{"formula": "Ca2LiIn3Al4", "sg": "P-4m2, #115", "xc": "MACE-MPA-0 (machine-learned potential)", "bulk modulus B [GPa]": 42}
{"formula": "PdHgCu3", "sg": "C2/c, #15", "xc": "MACE-MPA-0 (machine-learned potential)", "bulk modulus B [GPa]": 123}
{"formula": "TaCo", "sg": "Pnma, #62", "xc": "PET-OMat-S (machine-learned potential)", "bulk modulus B [GPa]": 223}
{"formula": "TiNi7", "sg": "P-6m2, #187", "xc": "EAM (force field)", "bulk modulus B [GPa]": 153}
{"formula": "Sr2ZrNbO6", "sg": "C2/m", "xc": "DFT (PBEsol)", "bulk modulus B [GPa]": 167}
{"formula": "AgHgPS4", "sg": "I-4, #82", "xc": "PET-MAD-S 1.6+D3(BJ) (machine-learned potential)", "bulk modulus B [GPa]": 34}
{"formula": "ScFeC2", "sg": "P4/nmm, #129", "xc": "PET-OMat-S (machine-learned potential)", "bulk modulus B [GPa]": 192}
{"formula": "SiGe", "sg": "Pmma", "xc": "BLYP", "bulk modulus B [GPa]": 62}
{"formula": "Li3BiSe4", "sg": "I-42m, #121", "xc": "PET-OMat-S (machine-learned potential)", "bulk modulus B [GPa]": 24}
{"formula": "NbNi4Co", "sg": "F-43m", "xc": "r2SCAN meta-GGA", "bulk modulus B [GPa]": 222}
{"formula": "C3H5Br5NNb", "sg": "Pna21, #33", "xc": "PET-MAD-S 1.6+D3(BJ) (machine-learned potential)", "bulk modulus B [GPa]": 8}
{"formula": "PuSe", "sg": "Pm-3m, #221", "experiment": "PuSe (Fm-3m): bulk modulus = 98 GPa", "xc": "DFT-LDA", "bulk modulus B [GPa]": 96}
{"formula": "C14H8Se2", "sg": "P21/c", "xc": "PET-OMAD-S+D3(BJ) (machine-learned potential)", "bulk modulus B [GPa]": 12}
{"formula": "Ta2IrCo3Ni2", "sg": "Cmmm, #65", "xc": "DFT (PBEsol)", "bulk modulus B [GPa]": 272}
{"formula": "joséite-B (Bi4Te2S)", "xc": "r2SCAN+D3(BJ)", "bulk modulus B [GPa]": 33}
{"formula": "Ga5NAs4", "sg": "Imm2", "xc": "GFN1-xTB (tight binding)", "bulk modulus B [GPa]": 61}
{"formula": "LiRuC2O6", "sg": "R-3", "xc": "r2SCAN meta-GGA", "bulk modulus B [GPa]": 89}
{"formula": "NbW2Mo4", "sg": "C2/m", "xc": "PET-MAD-S 1.6 (machine-learned potential)", "bulk modulus B [GPa]": 188}
{"formula": "Ti3WC2N2", "sg": "R-3m, #166", "xc": "PET-OMAD-S (machine-learned potential)", "bulk modulus B [GPa]": 273}
{"formula": "FeCoPtNi", "sg": "Pmmm, #47", "xc": "PET-OMat-S (machine-learned potential)", "bulk modulus B [GPa]": 178}
{"formula": "Sc4HfTaCo6", "sg": "I4/mmm, #139", "xc": "SevenNet-0 (machine-learned potential)", "bulk modulus B [GPa]": 130}
{"formula": "Ga2SiSe", "sg": "I-42d, #122", "xc": "MACE-MPA-0+D3(BJ) (machine-learned potential)", "bulk modulus B [GPa]": 62}
{"formula": "Fe2CuPdTe8", "sg": "C2/m, #12", "xc": "MACE-MPA-0 (machine-learned potential)", "bulk modulus B [GPa]": 35}
{"formula": "NS2", "sg": "P-1, #2", "case": "at 4.5 GPa", "xc": "r2SCAN+D3(BJ)", "bulk modulus B [GPa]": 57}